Formula, Space group, Functional, Remark, Configurational energy (P-1 ordering taken as zero) [meV atom⁻¹]
Sn2S3Se, "C2/m, #12", r2SCAN+rVV10, doubtful: it includes the strain energy of another functional's geometry, -0.694
K4AuI2Cl, Cmmm, PBEsol, -, 6.536